Calculated properties

At the r²SCAN + SOC level, conduction-band electrons in AsS2 in P21 shows a highest power factor over relaxation time (with a coefficient of at least 100 microvolt per K, 300 K) of 6.2 ×10¹⁰ W/(m K² s). According to r²SCAN + SOC, conduction-band electrons in tantalum rhodium germanide (TaRhGe) in Pnma (remark: The undoped crystal's own electrons and holes change the coefficient by 10 μV/K or more up to 10²⁰ per cm³ at 300 K, up to 10²¹ at 600 K and up to 10²¹ at 900 K, and the second set's often at heavier doping and lower temperature too. Those values, of which some even have their sign reversed, hang on the overlap, and on giving electrons and holes the same relaxation time. HSE06 gives these bands no gap) has a highest power factor over relaxation time (300 K) of 2.1 ×10¹⁰ W/(m K² s), a highest power factor over relaxation time (600 K) of 2.7 ×10¹⁰ W/(m K² s) and a highest power factor over relaxation time (900 K) of 2.5 ×10¹⁰ W/(m K² s). At the HSE06 + SOC level, holes in the valence band of AgGaSiO4 in I-4 shows a highest power factor over relaxation time (300 K) of 22 ×10¹⁰ W/(m K² s), a highest power factor over relaxation time (600 K) of 26 ×10¹⁰ W/(m K² s) and a highest power factor over relaxation time (900 K) of 23 ×10¹⁰ W/(m K² s). At the r²SCAN + SOC level, electrons in wolframite-type GaTaO4 in P2/c shows a highest power factor over relaxation time (with a coefficient of at least 100 microvolt per K, 300 K) of 14 ×10¹⁰ W/(m K² s). According to r²SCAN + SOC, holes in the valence band of cotunnite (lead chloride) has a highest power factor over relaxation time (300 K) of 16 ×10¹⁰ W/(m K² s), a highest power factor over relaxation time (600 K) of 31 ×10¹⁰ W/(m K² s) and a highest power factor over relaxation time (900 K) of 36 ×10¹⁰ W/(m K² s). According to r²SCAN + SOC, conduction-band electrons in lanthanum aluminate in I4/mcm has a highest power factor over relaxation time (300 K) of 3.1 ×10¹⁰ W/(m K² s), a highest power factor over relaxation time (600 K) of 8.2 ×10¹⁰ W/(m K² s) and a highest power factor over relaxation time (900 K) of 14 ×10¹⁰ W/(m K² s). According to HSE06 + SOC, electrons in BaLaAuO3 in Cmcm has a highest power factor over relaxation time (300 K) of 11 ×10¹⁰ W/(m K² s), a highest power factor over relaxation time (600 K) of 21 ×10¹⁰ W/(m K² s) and a highest power factor over relaxation time (900 K) of 30 ×10¹⁰ W/(m K² s). According to HSE06 + SOC, holes in KAuS in Cmcm has a highest power factor over relaxation time (300 K) of 11 ×10¹⁰ W/(m K² s), a highest power factor over relaxation time (600 K) of 26 ×10¹⁰ W/(m K² s) and a highest power factor over relaxation time (900 K) of 38 ×10¹⁰ W/(m K² s). At the HSE06 + SOC level, conduction-band electrons in barium yttrium indium selenide (Ba2YInSe5) in Cmc21 shows a highest power factor over relaxation time (with a coefficient of at least 100 microvolt per K, 600 K) of 7.3 ×10¹⁰ W/(m K² s). At the HSE06 + SOC level, holes in InGa4Sb5 in R3m shows a highest power factor over relaxation time (with a coefficient of at least 100 microvolt per K, 600 K) of 6.1 ×10¹⁰ W/(m K² s) and a highest power factor over relaxation time (with a coefficient of at least 100 microvolt per K, 900 K) of 12 ×10¹⁰ W/(m K² s). According to HSE06 + SOC, conduction-band electrons in silver aluminum selenide in P42/m has a highest power factor over relaxation time (300 K) of 9.6 ×10¹⁰ W/(m K² s), a highest power factor over relaxation time (600 K) of 28 ×10¹⁰ W/(m K² s) and a highest power factor over relaxation time (900 K) of 51 ×10¹⁰ W/(m K² s). At the r²SCAN + SOC level, holes in the valence band of Bi2Cu2O2SeS in P4mm (remark: The undoped crystal's own electrons and holes change the coefficient by 10 μV/K or more up to 10¹⁸ per cm³ at 300 K, up to 10¹⁹ at 600 K and up to 10²⁰ at 900 K, and the second set's often at heavier doping and lower temperature too. Those values, of which some even have their sign reversed, hang on the gap, and on giving electrons and holes the same relaxation time. r2SCAN usually makes a gap too narrow. HSE06 gives these bands a gap of 0.82 eV) shows a highest power factor over relaxation time (300 K) of 26 ×10¹⁰ W/(m K² s), a highest power factor over relaxation time (600 K) of 44 ×10¹⁰ W/(m K² s) and a highest power factor over relaxation time (900 K) of 56 ×10¹⁰ W/(m K² s). According to r²SCAN + SOC, holes in PdGeSeS2 in C2/m (remark: The undoped crystal's own electrons and holes change the coefficient by 10 μV/K or more up to 10¹⁸ per cm³ at 900 K, and the second set's often at heavier doping and lower temperature too. Those values hang on the gap, and on giving electrons and holes the same relaxation time. r2SCAN usually makes a gap too narrow. HSE06 gives these bands a gap of 2.03 eV) has a highest power factor over relaxation time (with a coefficient of at least 100 microvolt per K, 300 K) of 4.9 ×10¹⁰ W/(m K² s). At the r²SCAN + SOC level, conduction-band electrons in HgGa4As4Se in R3m (remark: The undoped crystal's own electrons and holes change the coefficient by 10 μV/K or more up to 10¹⁸ per cm³ at 900 K, and the second set's often at heavier doping and lower temperature too. Those values hang on the gap, and on giving electrons and holes the same relaxation time. r2SCAN usually makes a gap too narrow. HSE06 gives these bands a gap of 0.90 eV) shows a highest power factor over relaxation time (300 K) of 0.78 ×10¹⁰ W/(m K² s), a highest power factor over relaxation time (600 K) of 2.7 ×10¹⁰ W/(m K² s) and a highest power factor over relaxation time (900 K) of 11 ×10¹⁰ W/(m K² s). At the r²SCAN + SOC level, holes in the valence band of RbCd(CO3)F in P-6m2 (remark: The holes are so heavy that they may hop rather than move in bands, which the calculation assumes) shows a highest power factor over relaxation time (300 K) of 14 ×10¹⁰ W/(m K² s), a highest power factor over relaxation time (600 K) of 24 ×10¹⁰ W/(m K² s) and a highest power factor over relaxation time (900 K) of 24 ×10¹⁰ W/(m K² s). At the HSE06 + SOC level, conduction-band electrons in copper hafnium selenide (Cu2HfSe3) in C2/m shows a highest power factor over relaxation time (300 K) of 6.9 ×10¹⁰ W/(m K² s), a highest power factor over relaxation time (600 K) of 18 ×10¹⁰ W/(m K² s) and a highest power factor over relaxation time (900 K) of 27 ×10¹⁰ W/(m K² s).